conversion of adsorbed RuOF₄ and adsorbed aluminum into adsorbed RuOF₃ and adsorbed AlF on Ru(0001) by rev-vdW-DF2 (remark: further bonds break past the saddle) -> Ru–F distance in the transition state, breaking bond 2.01 angstrom, d(F–Al) at the transition state for the incipient bond 2.58 angstrom, TS imaginary mode frequency with a frozen slab (absolute value) 125 cm-1, Q_ads^TS (Bader, net) -0.59 e
H/Si(100)-(2×1) (1 ML, one H per dimer atom), Zn atom (in CH3Zn; bonded to C, and to Si of the surface) of reacted ZnMe2 (split into CH3Zn (on Si) and CH3 (on Si)), adsorption density 0.85 nm⁻² by PBEsol ΔSCF on r2SCAN+rVV10 geometries (remark: not checked against measurements; other products may be lower) -> core-level Zn 2p3/2 binding-energy shift (relative to Zn bonded to 2 C in gaseous ZnMe2) -1.46 eV
β-N₄Si₃, O interstitial, overall spin moment 0 μB when the defect charge is 0, 1 μB when it is -1 by HISS (remark: one charge is never the lowest (negative U); this method missed its lab check) -> (0/−) charge transition level above the VBM 3.04 eV, (0/−) charge transition level below the CBM 3.58 eV
ligand exchange [TeF(OH)₃(H₂O)] + HF → [TeF₂(OH)₂] + 2 H₂O in water by ωB97M-V/SMD//B3LYP-D4 with no outer waters (remark: not checked against measurements, and ωB97M-V/SMD's mean absolute error on binding constants is 8.1 log units) -> logarithmic equilibrium constant log K at 25 °C 8.3, standard Gibbs energy of reaction (ΔrG°) at 25 °C -47.3 kJ mol⁻¹
amorphous indium gallium oxide with an atomic In:Ga ratio of 1:1, O atom (neighbours Ga at 1.90 Å (which has 5 O), In at 2.10 Å (6 O), In at 2.13 Å (5 O), Ga at 2.24 Å (5 O); 3.43 Å from the defect) at an O vacancy holding one H (charge +1; as H on metal; the missing O was bonded to 1 In and 2 Ga; nearest metals Ga at 1.8 Å, In at 2.0 Å, Ga at 2.7 Å, Ga at 3.0 Å and In at 3.2 Å) by HSE06 ΔSCF on r2SCAN geometries (remark: not checked against measurements; a learned potential made the glass; without the cell's charged background, about 0.2 eV higher per unit of positive charge) -> O 1s core-level shift (CLS) from the mean O binding energy in the pristine film -0.05 eV
α-cristobalite SiO2(101) with 4.9 single silanols per nm², N atom (in C6H18N3O3Sn; bonded to 2 C and Sn; accepting an H bond from O; one of 3 alike) of the adsorbed product of the step O-Sn(NMe2)3* + O3 → O-Sn(NMe2)2(NMeCH2-OOOH)* (earlier: Sn(NMe2)4 binds at O-H and loses NMe2 as HNMe2), coverage 0.61 per nm² by HSE06 ΔSCF on r2SCAN+rVV10 geometries (remark: its lab check passed, but had no case like this; the product may have lower forms) -> N 1s core-electron binding energy (CEBE) from the adsorbate-free substrate's vacuum level on a scale anchored to one measured line 404.62 eV
the aqueous cleavage of the Hf-O bond of Hf(OH)3-OTi(OH)3 (a cluster model of doped or mixed HfO2) by HF2⁻, 3 further explicit waters, etchant at 1 mol/L, a path on which the metal first binds the new group by ωB97M-V/SMD//B3LYP-D4 (remark: this method missed its lab check; includes the metal's uptake of water; the metal may hold too few waters; forms with a further bridge, which can be much lower, were left out) -> relative electronic energy of the pre-reactive complex (separated reactants set to zero) -100.3 kJ mol⁻¹, electronic energy of INT1 (scissile bond intact, new group other than water bound to the metal) relative to the isolated reactants -179.3 kJ mol⁻¹, Eel(TS2, Hf–F forming) − Eel(separated reactants) -138.5 kJ mol⁻¹, electronic energy of IM2 (uncleaved, with a new non-water group attached to the metal) relative to the sum of the isolated reactant energies -214.2 kJ mol⁻¹, ΔE(TS3) vs. separated reactants (3 H transfers) -139.9 kJ mol⁻¹, electronic energy of the third intermediate relative to the separated reactants (with the bond whole and a new group other than water on the metal) -198.3 kJ/mol
a free-standing (100) film of 4 cation layers cut from polar orthorhombic (Pca21) HfO2, polar axis c, with 2 × (O replaced by 2 F) on each face per 25 Å² cell by one-shot HSE06 on r2SCAN+rVV10 orbitals and geometries (remark: not checked against measurements) -> surface energy σ (mean of both faces, relative to the crystal and free HF and H2O at 0 K) -1.07 J m⁻², relative energy (references: monoclinic P21/c bulk, free HF and free H₂O, 0 K) -351.6 meV per cation, energy of the parent bulk crystal relative to the bulk monoclinic (P21/c) phase 71.9 meV per cation, ΔE_rxn per O exchanged for 2 F (clean-slab reference, HF consumed, H₂O formed, negative if favored) -2.019 eV, Δ(E_vac − E_VBM) relative to the bare film (bulk VBM, mean of the two faces) 1.54 eV